Computed values

4H-SiC (space group P63mc), S on C's site next to a vacancy of C, 4H polytype, charge +1, Cs symmetry by HSE06 at r2SCAN's lattice → mean distance from S to 3 Si neighbours (for the defect's S) 2.157 Å
a-Ga-Zn-O (cation ratio Ga:Zn = 2:1), Zn atom (neighbours O at 1.91, 1.94, 1.98 and 2.02 Å; nearest metal Zn at 2.94 Å; 4.19 Å from the defect) at an O vacancy (charge +1; the missing O was bonded to 2 Ga and 2 Zn; nearest metals Zn at 1.8 Å, Zn at 1.8 Å, Ga at 2.1 Å, Ga at 2.4 Å and Ga at 3.5 Å) by LAK on r2SCAN geometries (remark: not checked against measurements; a learned potential made the glass; the isotropic part lacks core polarization; this form is never the stable one in HSE06) → isotropic ⁶⁷Zn hyperfine coupling 24.6 MHz, principal ⁶⁷Zn hyperfine value (smallest in size) 23.6 MHz, principal ⁶⁷Zn hyperfine value (middle in size) 24.0 MHz, principal ⁶⁷Zn hyperfine value (largest in size) 26.3 MHz
Sc adatom on free-standing O-doped 1H-MoTe$_{2}$ monolayer (one upper-face Te replaced by O) by HSE06+rVV10 on r2SCAN+rVV10 geometries (remark: the same calculation in r2SCAN+rVV10 missed its lab check; at its deepest site the atom has taken the place of one Mo, which it pushed off) → binding energy (at its deepest site, against the free atom, positive if bound) 5.20 eV, energy relative to an adatom on the pristine sheet (at its deepest site) -3.62 eV
amorphous form of Ga$_{2}$O$_{3}$, O atom (bonded to 3 Ga at 1.82 to 1.93 Å) (the higher in coupling of 2 such), defect-free, melt-quenched sample 7 by r2SCAN (remark: such values missed their lab check; a learned potential made the glass) → quadrupole coupling C_Q of ¹⁷O 6.16 MHz, field-gradient asymmetry η 0.46
Mo-for-Al substitution at the Σ5 (310)[001] symmetric tilt grain boundary in IrAl of CsCl type, one solute per 0.85 nm² of boundary area by PBEsol (remark: not checked against measurements) → segregation energy from a substitutional site in bulk IrAl (negative if bound) (most stable site) -1.96 eV
hydroxylated α-Al2O3(0001), with 5.1 terminal OH and 5.1 bridging OH per nm², Cl atom (bonded to Hf; accepting an H bond from O; one of 2 alike) of intact adsorbed HfCl4, coverage 0.73 per nm² by r2SCAN ΔSCF on r2SCAN+rVV10 geometries (remark: its lab check passed, but had no case like this; a bond of the surface opens) → core-level Cl 2p3/2 binding energy (from the vacuum level of the adsorbate-free surface, calibrated to one measured line) 204.87 eV
gas-phase protolysis Ti(N(CH3)2)4 + CH3CH(CH3)OH → Ti(CH3CH(CH3)O)(N(CH3)2)3 + HN(CH3)2 by ωB97M-V//ωB97X-D3(BJ) (remark: this method missed its lab check on activation energies) → activation enthalpy at 298 K (from separated reactants, singlet path) -12.9 kJ/mol
lone Cu adatom on the Si-alloyed Al(111) surface, with Si in 25% of top-layer sites by r2SCAN+rVV10 (remark: this method missed its lab check on metal adatoms; the adatom is metastable, as it's lower once it enters or rearranges the surface; it's partly embedded in the top layer; the added element's arrangement is assumed) → adsorption energy from the free atom (negative if bound) -3.417 eV
extra H atom at an interstitial site near the amorphous Y$_{2}$O$_{3}$/amorphous SiO$_{2}$ interface, 3.8 Å from interface 1 in a-Y$_{2}$O$_{3}$, bonded to 1 O for q = +2 and to 3 Y for q = -1, E$_{F}$ at the VBM of a-Y$_{2}$O$_{3}$, relative to H$_{2}$ molecules by HISS (remark: one site in one model; not checked against measurements) → formation energy (charge +1) -3.93 eV
amorphous In-Ga-Zn oxide (In:Ga:Zn = 4:1:1), Ga atom (bonded to 4 O; 2.71 Å from the defect) at an O vacancy with one H 4.1 Å away (charge -1; as H on metal; the missing O was bonded to 3 In and 1 Ga; the metals nearest to the vacant site are In at 1.6 Å, In at 1.7 Å, In at 2.5 Å, In at 3.3 Å and In at 3.4 Å) by r2SCAN (remark: such values missed their lab check; a learned potential made the glass; it may ionize in a larger cell; metals trap two of the electrons, and in HSE06 such forms are almost never as stable as charge +1) → quadrupole coupling C_Q of ⁷¹Ga 22.0 MHz, field-gradient asymmetry η 0.30
H_i in a-In-Sn-O (In:Sn = 5:1), independent structural model 4 with 155 atoms by HISS (remark: a learned potential made the glass; the activation energy is too high, to judge by measurements on In-Ga-Zn oxides) → long-range migration barrier from the deepest site (charge +1) 1.67 eV
low quartz (silica), potassium–germanium complex (K$_{i}$–Ge$_{Si}$), charge 0, spin 1/2, about C1 symmetry, nucleus: O with 1 Si at 1.60 Å, 1 Ge at 1.83 Å and 1 K at 2.88 Å, 1.83 Å from the atom with the most spin by r2SCAN on HSE06 geometries (remark: this charge is never the stable one; in a test radical the isotropic part was over 25% off the all-electron value) → isotropic ¹⁷O hyperfine coupling a -19.4 MHz, axial ¹⁷O hyperfine coupling b (A∥ = a + 2b) -3.98 MHz